DFT results

rhombohedral LaGaO3 (R-3c) | HSE12s | computed band gap 5.89 eV; vs measured: LaGaO3 (orthorhombic perovskite, Pnma): band gap 4.4 eV
tetragonal TiZrSi2O8 (I-4m2, #119) | GLLB-SC | computed band gap 4.64 eV
hexagonal CdTi4C2P (P-6m2, #187) | HSE06 | computed band gap 0.00 eV
tetragonal Zn4S3Se (P-4m2, #115), external pressure of 8 GPa | DD-r2SCANH+SOC | computed band gap 3.86 eV